First-principles data

Ba3ScTe2Se3 in P63/mcm by r²SCAN+rVV10 (remark: metallic, and in good metals electrons carry most of the heat) -> Debye mean of the sound speeds 2.00 km/s, highest sound speed in any direction 3.57 km/s, lowest sound speed in any direction 1.54 km/s, acoustic impedance of a polycrystal 18.5 MRayl, least lattice thermal conductivity at 300 K by Cahill's model 0.38 W/(m K)